Simulation summary

[r2SCAN+rVV10] a shorted capacitor of wurtzite Ga0.67Sc0.33N (0001) between CoAl(110) electrodes, 8 cation planes thick, ordered alloy with zigzag chains of the rarer cation, CsCl-type CoAl strained to fit the film, abrupt single-domain model (remark: not checked against measurements; the electrode is strained by up to 6.6%): zero-field OOP polarization of the mid-film geometry (layered-hexagonal ref.) = 118.3 μC cm⁻², dielectric displacement at the film centre = 120.8 μC cm⁻², mid-film strain along the film normal, referenced to bulk with identical in-plane lattice constants = 0.4 %
[harmonic transition-state theory on RPBE//rev-vdW-DF2] Ir(CH₂CHCH₂)₂(CH₂CHCH)(ads) → Ir(CH₂CHCH₂)₂(ads) + CH₂CHCH(ads) on Ir(100): log10 of the forward rate constant in s⁻¹ at 200 °C = 10.5, log10 of the forward rate constant in s⁻¹ at 300 °C = 11.1, log10 of the forward rate constant in s⁻¹ at 400 °C = 11.4, lg(k_rev/s⁻¹) at 300 °C, site-normalised, unit coverages = 3.9
[HSE06 on r2SCAN geometries] a-In-Zn-O (cation ratio In:Zn = 1:2), Zn atom (bonded to 4 O at 1.97 to 2.04 Å), quenched, defect-free, sample ID 5 (remark: such values missed their lab check; a learned potential made the glass): electric quadrupole interaction constant C_Q(⁶⁷Zn) = 21.6 MHz
[PBEsol ΔSCF on HSE06 geometries] amorphous Al2O3 on amorphous InGa3Zn2O8, Al atom (bonded to 4 O at 1.81 to 1.93 Å and 1 N at 1.84 Å; bonded to the added N; 3.4 Å into the amorphous Al2O3 from the interface) at an O vacancy with added N (charge 0; spin moment 1 μB; 5.2 Å into the amorphous Al2O3 from the interface) in a stack (remark: atoms' shifts narrowly missed their lab check; one small model of the interface; the mean of any spin-split line; includes a wider rearrangement of the stack; the frozen core made Al's shifts 12% off in test molecules): Al 2p XPS peak shift toward higher binding energy from the average position inside the amorphous Al₂O₃ before the defect is introduced = -0.62 eV
[HISS] V_N near the Al₀.₅Ga₀.₅N/GaN(0001) interface, with the Al₀.₅Ga₀.₅N pseudomorphic, GaN side of interface 2, the N-face (000-1) of GaN facing Al₀.₅Ga₀.₅N, 0.9 Å in, 1 Al and 3 Ga neighbours (remark: one site in one model; the same calculation in HSE06 missed its lab check): effective correlation energy U_eff at charge state +2 = -0.16 eV, effective correlation energy U_eff at charge state +1 = 2.81 eV, effective correlation energy U_eff at charge state 0 = 0.17 eV
[PBEsol on HSE06 geometries] wurtzite AlN, S_N–Hf_Al complex, charge +1, spin 1/2, about Cs symmetry, nucleus: Al with 3 N at 1.85 to 1.86 Å and 1 S at 2.21 Å, 3.83 Å from the atom with the most spin (remark: the isotropic part lacks core polarization): a_iso(²⁷Al) = 45.4 MHz, ²⁷Al anisotropic hyperfine constant b (A∥ = a + 2b) = 3.77 MHz
[CCSD(T)//PBE0-D3(BJ)] gas-phase reaction CuCl → Cu + Cl (remark: the program warned about an electronic state): Δ_rH(298 K) = 363.9 kJ/mol
[r2SCAN+rVV10] one C atom on free-standing monolayer 1H-MoS₂ lacking two S atoms, one from each face and as near each other as possible, position: landing site: calculated band gap at Γ for a periodic sheet of 79 atoms = 1.26 eV